Calculated properties

Q: What does r2SCAN give for vanadium chromium aluminum boride (VCrAlB2) in Cmcm?
A: The crystal density is 5.08 g/cc, the energy above the lowest-energy combination of other phases is 62 meV atom⁻¹, the E_coh per atom is 5.35 eV per atom and the DOS at E_F is 0.40 per eV per atom.

Task: estimate the r²SCAN+rVV10 result for cadmium telluride (CdTe3) in Im-3m.
Answer: shear modulus 22 GPa and Young's modulus E 58 GPa